{"compound": "Si atom adsorbed on the Mo(111) surface", "method": "RPBE//rev-vdW-DF2", "remark": "the same calculation in rev-vdW-DF2 missed its lab check", "ΔE_form (ref. SiH4(g) and H2(g)) [eV]": -1.67}
{"compound": "one absorbed water molecule (undissociated or split into a hydroxyl pair) in an amorphous oxide with cation ratio In:Ga:Zn = 3:2:1", "system": "at a site beside a void where it rests at charge 0 as two hydroxyls, with O bonded to In at 2.11 Å, In at 2.14 Å, and O bonded to Zn at 1.99 Å, In at 2.06 Å, Fermi level at the conduction band minimum, against water vapour", "method": "HSE06", "remark": "a learned potential made the glass; not checked against measurements, and a related check on crystals missed; without dispersion; one site in one model", "energy required to form the defect in charge state 0 [eV]": -0.89}
{"compound": "NbH adsorbed on Si-terminated NbSi2(10-12)", "method": "optB88-vdW//rev-vdW-DF2", "remark": "the same calculation in rev-vdW-DF2 missed its lab check; the surface itself rearranges", "reaction energy for formation from Nb(s) and H2(g) [eV]": -0.05}
{"compound": "Cu(CH3NC(CH3)NCH2) adsorbate on the Cu(111) slab", "method": "r2SCAN+rVV10//rev-vdW-DF2", "remark": "the same calculation in rev-vdW-DF2 missed its lab check", "formation energy ΔEf with respect to solid copper and gaseous CH4, NH3 and H2 [eV]": 5.71}
{"compound": "N_O defect in amorphous InGaZnO4", "system": "O site with d(O–Zn) = 1.97 Å and d(O–In) = 2.06, 2.20, 2.21 Å in the defect-free cell, εF at CBM, μ = ½E(N2) and ½E(O2)", "method": "HISS", "remark": "a learned potential made the glass; not checked against measurements, and a related check on crystals missed; one site in one model", "energy required to form the defect in charge state +1 [eV]": 7.35, "energy required to form the defect in charge state -1 [eV]": 3.56}
{"compound": "star-C4 adsorbed on Si-terminated Mo3Si(110)", "system": "star-C4: three bare carbon atoms around a fourth", "method": "RPBE//rev-vdW-DF2", "remark": "the same calculation in rev-vdW-DF2 missed its lab check; the surface itself rearranges", "ΔE_form (ref. CH4(g) and H2(g)) [eV]": 9.69}
{"compound": "surface-bound CHCHCHCCH on aluminum-terminated θ-CuAl2(001)", "method": "optB88-vdW//rev-vdW-DF2", "remark": "the same calculation in rev-vdW-DF2 missed its lab check", "ΔE_form (ref. CH4(g) and H2(g)) [eV]": 5.22}
{"compound": "atomic Si adsorbed on Co/Si-terminated CoSi(100)", "method": "r2SCAN+rVV10//rev-vdW-DF2", "remark": "the same calculation in rev-vdW-DF2 missed its lab check; the slab's lower magnetic state isn't used", "ΔE_form (ref. SiH4(g) and H2(g)) [eV]": -0.26}
{"compound": "CH3CHCHC adsorbed on Ru/Si-terminated CsCl-type RuSi(110)", "method": "RPBE//rev-vdW-DF2", "remark": "the same calculation in rev-vdW-DF2 missed its lab check", "ΔE_form (ref. CH4(g) and H2(g)) [eV]": 5.15}
{"compound": "ScBr adsorbate on the Al/Sc-terminated Al3Sc(111) facet", "method": "r2SCAN+rVV10//rev-vdW-DF2", "remark": "the same calculation in rev-vdW-DF2 missed its lab check", "formation energy E_f with respect to solid scandium and gaseous HBr and H2 [eV]": -2.56}
{"compound": "Ta(C2H5)(CH3)3Cl adsorbed on the Al-terminated Al3Ta(110) surface", "method": "rev-vdW-DF2", "remark": "this method missed its lab check", "formation energy ΔEf with respect to solid tantalum and gaseous CH4, HCl and H2 [eV]": 2.01}
{"compound": "N dopant at the O site of amorphous In-Zn-O with cation ratio In:Zn = 1:5", "system": "O site, original bond lengths 1.94 Å (Zn), 2.09 Å (In), 2.25 Å (In), Fermi energy at the CBM, relative to ½N2 and ½O2", "method": "DD-PBE0", "remark": "a learned potential made the glass; not checked against measurements, and a related check on crystals missed; one site in one model; may include the glass's own relaxation", "energy required to form the defect in charge state +1 [eV]": 4.82, "energy required to form the defect in charge state -1 [eV]": 3.60}